{"compound": "Sn3SiO8", "space_group": "R-3, #148", "system": "(0001) in-plane biaxial strain of +1%, no out-of-plane cell relaxation", "method": "MACE-MPA-0 (machine-learned potential)", "energy difference ΔE with respect to the unstrained lattice [meV/atom]": 3.686, "mean in-plane stress (negative in compression) [GPa]": 5.540}
{"compound": "Cs2SrV4O12", "space_group": "P4/mmm, #123", "system": "uniaxial strain ε = -3% along [001]", "method": "MACE-MPA-0+D3(BJ) (machine-learned potential)", "energy difference ΔE with respect to the unstrained lattice [meV/atom]": 3.722, "σ (uniaxial, tension positive) [GPa]": -2.061}
{"compound": "Sc4In2AlN7", "space_group": "R3m, #160", "system": "uniaxial strain ε = -1.5% along [0001]", "method": "DFT-PBE", "energy difference ΔE with respect to the unstrained lattice [meV/atom]": 3.023, "σ (uniaxial, tension positive) [GPa]": -5.396}
{"compound": "Zr3NbMo2N6", "space_group": "Cm, #8", "system": "under biaxial strain of -1% in the (010) plane", "method": "PET-MAD-S 1.6 (machine-learned potential)", "energy difference ΔE with respect to the unstrained lattice [meV/atom]": 3.963, "mean in-plane stress (negative in compression) [GPa]": -5.447}
{"compound": "Ga5AlP6", "space_group": "Cm, #8", "system": "under biaxial strain of -1% in the (001) plane", "method": "PET-OMAD-S+D3(BJ) (machine-learned potential)", "energy difference ΔE with respect to the unstrained lattice [meV/atom]": 2.287, "mean in-plane stress (negative in compression) [GPa]": -1.895}
{"compound": "Zn5S2Se2Te", "space_group": "R3m, #160", "system": "(0001) in-plane biaxial strain of +1.6%, no out-of-plane cell relaxation", "method": "Stillinger-Weber (force field)", "energy difference ΔE with respect to the unstrained lattice [meV/atom]": 8.213, "mean in-plane stress (negative in compression) [GPa]": 3.451}
{"compound": "Fe3TlTe3", "space_group": "P63/m", "system": "+1.6% uniaxial strain along [0001]", "method": "CHGNet 0.3.0 (machine-learned potential)", "energy difference ΔE with respect to the unstrained lattice [meV/atom]": 0.614, "σ (uniaxial, tension positive) [GPa]": 0.318}
{"compound": "CoAgCu", "space_group": "P3m1", "system": "+3% shear strain between [11-20] and [0001]", "method": "PET-OMat-S (machine-learned potential)", "energy difference ΔE with respect to the unstrained lattice [meV/atom]": 1.411, "shearing stress (τ) [GPa]": 1.100}
{"compound": "CoNiSi4", "space_group": "P4/mmm, #123", "system": "under biaxial strain of +1.5% in the (001) plane", "method": "GFN1-xTB (tight binding)", "energy difference ΔE with respect to the unstrained lattice [meV/atom]": 2.442, "mean in-plane stress (negative in compression) [GPa]": 2.003}
{"compound": "willemite-II Si3N4", "system": "under biaxial strain of -1% in the (001) plane", "method": "PET-OMAD-S (machine-learned potential)", "energy difference ΔE with respect to the unstrained lattice [meV/atom]": 2.008, "mean in-plane stress (negative in compression) [GPa]": -3.359}
{"compound": "Sb2Ge3O9", "system": "sheet, +1.5% uniaxial strain in its plane, at right angles to a shortest lattice vector, other dimensions held", "method": "DFT-r2SCAN", "energy difference ΔE with respect to the unstrained lattice [meV/atom]": 0.316, "uniaxial stress as force per unit width (positive for tension) [N/m]": 0.334}
{"compound": "Pb3Ti2SnO9", "space_group": "P4mm, #99", "system": "(100) in-plane biaxial strain of +2%, no out-of-plane cell relaxation", "method": "DFT-PBEsol", "energy difference ΔE with respect to the unstrained lattice [meV/atom]": 6.971, "mean in-plane stress (negative in compression) [GPa]": 4.472}
{"compound": "SnGeO4", "space_group": "Cmmm, #65", "system": "under +3.6% shear between [001] and [010]", "method": "rigid-ion Morse (force field)", "energy difference ΔE with respect to the unstrained lattice [meV/atom]": 3.850, "shearing stress (τ) [GPa]": 3.233}
{"compound": "WMoSeS2Te", "system": "sheet, -0.8% uniaxial strain along a shortest lattice vector", "method": "DFT-PBEsol", "energy difference ΔE with respect to the unstrained lattice [meV/atom]": 0.840, "uniaxial stress as force per unit width (positive for tension) [N/m]": -1.018}
{"compound": "Bi2Sb2S3Se3", "space_group": "R3m, #160", "system": "uniaxial strain ε = +1.5% along [1-100]", "method": "PBE+D3(BJ)", "energy difference ΔE with respect to the unstrained lattice [meV/atom]": 1.167, "σ (uniaxial, tension positive) [GPa]": 0.979}
{"compound": "Te3MoO12", "space_group": "R-3, #148", "system": "under biaxial strain of -0.5% in the (0001) plane", "method": "PET-OMat-S (machine-learned potential)", "energy difference ΔE with respect to the unstrained lattice [meV/atom]": 0.374, "mean in-plane stress (negative in compression) [GPa]": -0.991}